PBEsol gives ZrNb in Cmmm a DOS within ~0.2 eV of EF of 1.714 states/eV per atom, a mean Fermi speed of 4.241 10⁵ m/s, a G_VRH of 23.25 GPa, a Hill-averaged Young's modulus of 65.84 GPa, a νH of 0.416 and a speed of sound (longitudinal, polycrystalline) of 4.526 km/s.